With r2SCAN+U shifted to the HSE06 gap, we obtain for Co1 Cs2 O6 Te1 (C2/m, no. 12) a refractive index extrapolated to infinite wavelength of 1.92, a high-frequency relative permittivity of 3.68, a refractive index n (λ = 589 nm) of 2.01, a static electronic birefringence of 0.300, a birefringence at 589 nm of 0.376 and a reciprocal dispersive power of 12. With r2SCAN+rVV10 shifted to the HSE06 gap, we obtain for I1 La1 N1 (C2/m, no. 12) a refractive index extrapolated to infinite wavelength of 2.52, a high-frequency relative permittivity of 6.33, a refractive index n (λ = 589 nm) of 2.75, a static electronic birefringence of 0.224, a birefringence at 589 nm of 0.378 and a direct absorption onset at α = 1 μm⁻¹ of 1.76 eV. Calculations on Ac1 Al1 Ca1 S4 (P2_1/m, no. 11) with r2SCAN shifted to the HSE06 gap yield a refractive index extrapolated to infinite wavelength of 2.25, a high-frequency relative permittivity of 5.07, a refractive index n (λ = 589 nm) of 2.34, a static electronic birefringence of 0.078, a birefringence at 589 nm of 0.085 and a reciprocal dispersive power of 20. Calculations on Li4Ca3Ge2N6 (C2/m) with r2SCAN shifted to the HSE06 gap yield a refractive index extrapolated to infinite wavelength of 2.17, a high-frequency relative permittivity of 4.72, a refractive index n (λ = 589 nm) of 2.25, a static electronic birefringence of 0.057, a birefringence at 589 nm of 0.070 and a reciprocal dispersive power of 21. With r2SCAN shifted to the HSE06 gap, we obtain for Ti2CoIrSb2 (Pm) a refractive index extrapolated to infinite wavelength of 4.06, a high-frequency relative permittivity of 16.5, a refractive index n (λ = 589 nm) of 5.64, a static electronic birefringence of 0.024, a birefringence at 589 nm of 0.047 and a direct absorption onset at α = 1 μm⁻¹ of 1.82 eV. With r2SCAN shifted to the HSE06 gap, we obtain for Se1 Zn1 (P6_3mc, no. 186) a refractive index extrapolated to infinite wavelength of 2.46, a high-frequency relative permittivity of 6.04, a refractive index n (λ = 589 nm) of 2.63, a static electronic birefringence of 0.004, a birefringence at 589 nm of 0.003 and a direct absorption onset at α = 1 μm⁻¹ of 2.46 eV. Measurements on Se1 Zn1 (F-43m) find a refractive index of 2.62. Measurements on Se1 Zn1 (cubic, F-43m) find an electronic permittivity of 5.9. Calculations on C16H18Cl2N2Pd (P-1, no. 2) with r2SCAN+rVV10 shifted to the HSE06 gap yield a refractive index extrapolated to infinite wavelength of 1.84, a high-frequency relative permittivity of 3.37, a refractive index n (λ = 589 nm) of 1.90, a static electronic birefringence of 0.295, a birefringence at 589 nm of 0.357 and a reciprocal dispersive power of 16. Calculations on FeVO4·H2O (P-1, no. 2) with r2SCAN+U shifted to the HSE06 gap yield a refractive index extrapolated to infinite wavelength of 2.04, a high-frequency relative permittivity of 4.16, a refractive index n (λ = 589 nm) of 2.12, a static electronic birefringence of 0.072, a birefringence at 589 nm of 0.083 and a reciprocal dispersive power of 16. With r2SCAN+rVV10 shifted to the HSE06 gap, we obtain for C18H13N3 (P-1, no. 2) a refractive index extrapolated to infinite wavelength of 1.92, a high-frequency relative permittivity of 3.69, a refractive index n (λ = 589 nm) of 2.04, a static electronic birefringence of 0.539, a birefringence at 589 nm of 0.715 and a reciprocal dispersive power of 6.5. With r2SCAN shifted to the HSE06 gap, we obtain for LiBaBS3 (P21/c) a refractive index extrapolated to infinite wavelength of 2.13, a high-frequency relative permittivity of 4.53, a refractive index n (λ = 589 nm) of 2.21, a static electronic birefringence of 0.218, a birefringence at 589 nm of 0.251 and a reciprocal dispersive power of 19. With r2SCAN shifted to the HSE06 gap, we obtain for Ca1 Co1 N1 (P4_2/mmc, no. 131) a refractive index extrapolated to infinite wavelength of 4.11, a high-frequency relative permittivity of 16.9, a refractive index n (λ = 589 nm) of 2.87, a static electronic birefringence of 0.563, a birefringence at 589 nm of 1.240 and a direct absorption onset at α = 1 μm⁻¹ of 0.76 eV. Calculations on Ba1 F6 Mn2 (P-31m, no. 162) with r2SCAN+U shifted to the HSE06 gap yield a refractive index extrapolated to infinite wavelength of 1.46, a high-frequency relative permittivity of 2.14, a refractive index n (λ = 589 nm) of 1.47, a static electronic birefringence of 0.005, a birefringence at 589 nm of 0.005 and a reciprocal dispersive power of 76. Calculations on Li5ReO5 (C2/m) with r2SCAN shifted to the HSE06 gap yield a refractive index extrapolated to infinite wavelength of 2.21, a high-frequency relative permittivity of 4.87, a refractive index n (λ = 589 nm) of 2.27, a static electronic birefringence of 0.512, a birefringence at 589 nm of 1.181 and a direct absorption onset at α = 1 μm⁻¹ of 1.65 eV. With r2SCAN shifted to the HSE06 gap, we obtain for ordered K0.5Na0.5ReO4 (C2/m, no. 12) a refractive index extrapolated to infinite wavelength of 1.82, a high-frequency relative permittivity of 3.31, a refractive index n (λ = 589 nm) of 1.86, a static electronic birefringence of 0.035, a birefringence at 589 nm of 0.037 and a reciprocal dispersive power of 32. Calculations on Co1 Ga1 Na2 O4 (R-3m, no. 166) with r2SCAN+U shifted to the HSE06 gap yield a refractive index extrapolated to infinite wavelength of 1.95, a high-frequency relative permittivity of 3.81, a refractive index n (λ = 589 nm) of 2.00, a static electronic birefringence of 0.168, a birefringence at 589 nm of 0.192 and a reciprocal dispersive power of 24. Calculations on Nd2ONBr (P3m1) with r2SCAN shifted to the HSE06 gap yield a refractive index extrapolated to infinite wavelength of 2.19, a high-frequency relative permittivity of 4.81, a refractive index n (λ = 589 nm) of 2.27, a static electronic birefringence of 0.002, a birefringence at 589 nm of 0.004 and a reciprocal dispersive power of 21. Calculations on Br4 I2 Pt1 Rb2 (I4/mmm, no. 139) with r2SCAN+rVV10 shifted to the HSE06 gap yield a refractive index extrapolated to infinite wavelength of 2.23, a high-frequency relative permittivity of 4.98, a refractive index n (λ = 589 nm) of 2.68, a static electronic birefringence of 0.206, a birefringence at 589 nm of 0.522 and a direct absorption onset at α = 1 μm⁻¹ of 2.13 eV. With r2SCAN shifted to the HSE06 gap, we obtain for As1 Na1 O6 Os1 (C2, no. 5) a refractive index extrapolated to infinite wavelength of 2.40, a high-frequency relative permittivity of 5.74, a refractive index n (λ = 589 nm) of 2.08, a static electronic birefringence of 0.643, a birefringence at 589 nm of 0.305 and a direct absorption onset at α = 1 μm⁻¹ of 1.92 eV. Calculations on Ba3InGa2O8 (C2/m) with r2SCAN shifted to the HSE06 gap yield a refractive index extrapolated to infinite wavelength of 1.93, a high-frequency relative permittivity of 3.73, a refractive index n (λ = 589 nm) of 2.03, a static electronic birefringence of 0.202, a birefringence at 589 nm of 0.337 and a direct absorption onset at α = 1 μm⁻¹ of 2.74 eV. Calculations on Li2Ca2Si2O7 (P6122) with r2SCAN shifted to the HSE06 gap yield a refractive index extrapolated to infinite wavelength of 1.63, a high-frequency relative permittivity of 2.66, a refractive index n (λ = 589 nm) of 1.64, a static electronic birefringence of 0.015, a birefringence at 589 nm of 0.016 and a reciprocal dispersive power of 66. With r2SCAN+rVV10 shifted to the HSE06 gap, we obtain for K1 P1 S1 Se2 (Immm, no. 71) a refractive index extrapolated to infinite wavelength of 2.27, a high-frequency relative permittivity of 5.13, a refractive index n (λ = 589 nm) of 2.47, a static electronic birefringence of 0.378, a birefringence at 589 nm of 0.549 and a direct absorption onset at α = 1 μm⁻¹ of 2.21 eV. Calculations on Tm(HCO2)3 (R3m, no. 160) with r2SCAN shifted to the HSE06 gap yield a refractive index extrapolated to infinite wavelength of 1.71, a high-frequency relative permittivity of 2.94, a refractive index n (λ = 589 nm) of 1.73, a static electronic birefringence of 0.024, a birefringence at 589 nm of 0.029 and a reciprocal dispersive power of 55. Calculations on Ca5 Mn1 Se6 (C2/m, no. 12) with r2SCAN+rVV10 shifted to the HSE06 gap yield a refractive index extrapolated to infinite wavelength of 2.29, a high-frequency relative permittivity of 5.26, a refractive index n (λ = 589 nm) of 2.40, a static electronic birefringence of 0.003, a birefringence at 589 nm of 0.004 and a reciprocal dispersive power of 16. With r2SCAN+rVV10 shifted to the HSE06 gap, we obtain for As1 Cl6 K1 Pb1 (P312, no. 149) a refractive index extrapolated to infinite wavelength of 1.97, a high-frequency relative permittivity of 3.87, a refractive index n (λ = 589 nm) of 2.04, a static electronic birefringence of 0.045, a birefringence at 589 nm of 0.052 and a reciprocal dispersive power of 17. Calculations on Be2 Mg1 Rb2 Se4 (C2/m, no. 12) with r2SCAN shifted to the HSE06 gap yield a refractive index extrapolated to infinite wavelength of 2.15, a high-frequency relative permittivity of 4.64, a refractive index n (λ = 589 nm) of 2.24, a static electronic birefringence of 0.049, a birefringence at 589 nm of 0.056 and a reciprocal dispersive power of 19. With r2SCAN+U shifted to the HSE06 gap, we obtain for Ce1 Mo1 Na1 O4 (Imma, no. 74) a refractive index extrapolated to infinite wavelength of 2.15, a high-frequency relative permittivity of 4.63, a refractive index n (λ = 589 nm) of 2.51, a static electronic birefringence of 0.141, a birefringence at 589 nm of 0.296 and a direct absorption onset at α = 1 μm⁻¹ of 2.06 eV. Calculations on Ba2 S7 Ta2 (C2/m, no. 12) with r2SCAN+rVV10 shifted to the HSE06 gap yield a refractive index extrapolated to infinite wavelength of 2.24, a high-frequency relative permittivity of 5.04, a refractive index n (λ = 589 nm) of 2.42, a static electronic birefringence of 0.052, a birefringence at 589 nm of 0.063 and a reciprocal dispersive power of 8.0. Calculations on Mo1 N2 O1 Sr1 (Pmc2_1, no. 26) with r2SCAN shifted to the HSE06 gap yield a refractive index extrapolated to infinite wavelength of 2.90, a high-frequency relative permittivity of 8.40, a refractive index n (λ = 589 nm) of 3.51, a static electronic birefringence of 0.778, a birefringence at 589 nm of 2.061 and a direct absorption onset at α = 1 μm⁻¹ of 1.77 eV. Calculations on Cl8 Cs1 Li2 Os1 (P-1, no. 2) with r2SCAN+rVV10 shifted to the HSE06 gap yield a refractive index extrapolated to infinite wavelength of 2.08, a high-frequency relative permittivity of 4.33, a refractive index n (λ = 589 nm) of 2.14, a static electronic birefringence of 0.092, a birefringence at 589 nm of 0.852 and a direct absorption onset at α = 1 μm⁻¹ of 1.67 eV. With r2SCAN+rVV10 shifted to the HSE06 gap, we obtain for Ga2 Po4 Ra1 (I422, no. 97) a refractive index extrapolated to infinite wavelength of 3.08, a high-frequency relative permittivity of 9.47, a refractive index n (λ = 589 nm) of 4.14, a static electronic birefringence of 0.359, a birefringence at 589 nm of 0.860 and a direct absorption onset at α = 1 μm⁻¹ of 1.79 eV. With r2SCAN shifted to the HSE06 gap, we obtain for Cu1 S7 Sm3 Sn1 (P6_3, no. 173) a refractive index extrapolated to infinite wavelength of 2.59, a high-frequency relative permittivity of 6.71, a refractive index n (λ = 589 nm) of 2.77, a static electronic birefringence of 0.045, a birefringence at 589 nm of 0.067 and a direct absorption onset at α = 1 μm⁻¹ of 2.85 eV. With r2SCAN+rVV10 shifted to the HSE06 gap, we obtain for Ag2 Rb1 S4 Sb1 (I-42m, no. 121) a refractive index extrapolated to infinite wavelength of 2.42, a high-frequency relative permittivity of 5.84, a refractive index n (λ = 589 nm) of 2.67, a static electronic birefringence of 0.195, a birefringence at 589 nm of 0.254 and a direct absorption onset at α = 1 μm⁻¹ of 2.47 eV.